When K3Zn2MnF9 (P4/mmm) is calculated with r2SCAN+U, the crystal density is 3.81 g cm⁻³ and the decomposition energy ΔEd (compound minus competing phases) is 3 meV per atom.